Computed values

HSE06 run on MoWPd2Pt2 (No. 25) (remark: doubtful: it includes the strain energy of another functional's geometry) finished: E_form = -0.3 eV per atom
LDA run on LiVN2 (No. 122), neutral vanadium on the Li site, 40-site supercell, all Δμ = 0 relative to the elemental phases (remark: doubtful: it includes the strain energy of another functional's geometry) finished: E_form = 0.5 eV
r2SCAN+D3(BJ)-ATM run on Ba2AgGa4Ge3 (No. 115), neutral Ba vacancy defect, 30-site supercell, all Δμ = 0 relative to the elemental phases finished: E_form = 3.1 eV
HSE06 run on Rh3Sn4 (No. 12) finished: calculated band-gap energy = 0.0 eV
r²SCAN run on AgSn5 (Fmmm), neutral Ag vacancy, 24-atom cell (remark: doubtful: it relaxed to a cell whose proportions differ from the given one's by over 8%) finished: electronic DOS in a window of about ±0.4 eV centered on the Fermi energy = 0.446 states/eV per atom
r²SCAN run on BaRhPtIn2 (No. 129) finished: volume = 24 Å³ per atom
r2SCAN+D3(BJ) run on AsTeS2 (P1), I substituting for S (site 1 of 4), 12.5% I finished: a-axis lattice constant = 4.294 Å, length of lattice vector b = 5.858 Å, cell parameter along the c axis = 9.008 Å, average distance from the dopant site to its 2 nearest neighbors = 2.961 Å, atomic volume change ΔΩ/Ω0 = -5.709 %
PET-OMat-S (machine-learned potential) run on NiIn3 (No. 136), Pb incorporated on the In sublattice (6-fold site), sublattice concentration 1/24 finished: ΔE_sub = 0.4 eV
vdW-DF2 run on Ti5ZnAl2 (No. 12), Cd incorporated on the Al sublattice, sublattice concentration 1/8 finished: electronic DOS in a window of about ±0.4 eV centered on the Fermi energy = 1.042 states/eV per atom
PBEsol run on AgAl6 (No. 166) finished: bulk modulus B0 = 89 GPa
PBEsol run on Y4IrAg3 (No. 123), (110)-oriented surface, film 7.4 angstroms in thickness finished: workfunction = 3.4 eV
optB88-vdW run on MgFeAlO4 (No. 74) (remark: not the ground state) finished: max. atomic spin moment ms = 3.913 μB
HSE06+D3(BJ) run on Ni2PTe2 (No. 194), 2D sheet, 2-layer stack finished: electronic DOS in a window of about ±0.2 eV centered on the Fermi energy = 0.378 states/eV per atom
MACE-MPA-0 (machine-learned potential) run on TiRuO4 (No. 14) finished: lowest optical phonon frequency at Γ (imaginary shown as negative) = -80.86 1/cm
r²SCAN run on In3PAs2 (No. 44) finished: volume = 28 Å³ per atom
WC run on HfZrO (No. 156), (11-20)-oriented surface, film 4.8 angstroms in thickness finished: calculated band-gap energy = 0.0 eV
r²SCAN run on PbSnSTe (No. 11), (110)-oriented surface, film 11.0 angstroms in thickness finished: ionization potential (IP) = 4.6 eV
HISS run on AgZn2GaO4 (No. 121), (100)-oriented surface, film 4.8 angstroms in thickness (remark: doubtful: it includes the strain energy of another functional's geometry) finished: surface formation energy = 1.3 J m⁻²
rVV10 run on Pt3NiO8 (No. 166), 2D sheet, layer count 1 finished: electron effective mass = 3.87 m0
r²SCAN run on NbIr2Rh (No. 123), neutral Rh on the Ir site, 32-site supercell, all Δμ = 0 relative to the elemental phases finished: E_form = 0.1 eV
SCAN+rVV10 run on PdAl3 (No. 62), neutral Pd vacancy defect, 32-atom cell, Pd-rich growth conditions (remark: doubtful: it includes the strain energy of another functional's geometry) finished: E_form = 3.2 eV
PET-OMat-S (machine-learned potential) run on Ga2Te5 (No. 12), neutral Ga vacancy defect, 35-atom cell, Te-rich growth conditions (remark: doubtful: it includes the strain energy of another functional's geometry) finished: E_form = 1.1 eV
LDA run on HfMoN (No. 156) finished: electronic DOS in a window of about ±0.4 eV centered on the Fermi energy = 0.360 states/eV per atom
rev-vdW-DF2 run on Ti2TaMo6 (No. 12) finished: electronic DOS in a window of about ±0.2 eV centered on the Fermi energy = 0.859 states/eV per atom
SCAN run on BeHg3S4 (P-43m) finished: E_form = -0.4 eV per atom
BLYP run on AuCu (R-3m), (11-20) surface, 12.7 Å film finished: workfunction = 4.2 eV
GAM run on Mg6YAg4 (P-6m2), neutral Ag vacancy (9-fold site), 33-atom cell, from the pure elements (remark: doubtful: it includes the strain energy of another functional's geometry) finished: E_form = 0.1 eV
MACE-MPA-0 (machine-learned potential) run on CsRbHgSn (No. 38), neutral Sn vacancy defect (6-fold site), 32-site supercell, all Δμ = 0 relative to the elemental phases finished: E_form = 0.9 eV
HSE06 run on In3NAsSb (Imm2), C substituting for N, 1 in 5 finished: electronic DOS in a window of about ±0.4 eV centered on the Fermi energy = 0.145 states/eV per atom
r2SCAN+rVV10+SOC run on 4H-Ag (P63/mmc) (remark: doubtful: the k-mesh, or the interpolation on it, may be too coarse) finished: electronic DOS in a window of about ±0.4 eV centered on the Fermi energy = 0.266 states/eV per atom
PBEsol run on FeGeOS (No. 19), (010)-oriented surface, film 7.2 angstroms in thickness finished: total magnetic moment per atom = 0.5 μB per atom
PBEsol run on RhSn4 (No. 68), (110)-oriented surface, film 11.1 angstroms in thickness finished: workfunction = 4.2 eV